We ran PBEsol on SnHfSr2O6 (I4/m) and found that its E_form is -2.88 eV atom⁻¹.